crystal, space group, method, theoretical least direct gap by G0W0 with spin-orbit coupling [eV], theoretical excess of the least direct gap over the band gap by G0W0 with spin-orbit coupling [eV]
Mg2HgZnSe4, I-42m, G0W0 from r2SCAN (with r2SCAN's spin-orbit coupling added), 2.44, 0.00
Mg5Tl2In12Si5As4P20, I-42m, G0W0 from r2SCAN (with r2SCAN's spin-orbit coupling added), 1.19, 0.00
NaBiMo2O8, I-4, G0W0 from r2SCAN (with r2SCAN's spin-orbit coupling added), 4.32, 0.51
Sr3IrAsH5, P-6, G0W0 from r2SCAN (with r2SCAN's spin-orbit coupling added), 2.10, 0.01
Cd5Be2O7, Cc, G0W0 from r2SCAN (with r2SCAN's spin-orbit coupling added), 2.33, 0.00
Ba2Mg2As2S, R-3m, G0W0 from r2SCAN (with r2SCAN's spin-orbit coupling added), 2.75, 0.57
Ca3Sn2O7, Cmc2_1, G0W0 from r2SCAN (with r2SCAN's spin-orbit coupling added), 5.22, 0.06
Ba3GeO, Pnma, G0W0 from r2SCAN (with r2SCAN's spin-orbit coupling added), 0.69, 0.00
Li3Ga3As4O12, P21212, G0W0 from r2SCAN (with r2SCAN's spin-orbit coupling added), 6.09, 0.00
CaZrO3, R3c, G0W0 from r2SCAN (with r2SCAN's spin-orbit coupling added), 6.79, 0.10
Al2TeO6, P4_2/mnm, G0W0 from r2SCAN (with r2SCAN's spin-orbit coupling added), 5.31, 0.00
Mg2GeO4, Fd-3m, G0W0 from r2SCAN (with r2SCAN's spin-orbit coupling added), 6.56, 0.00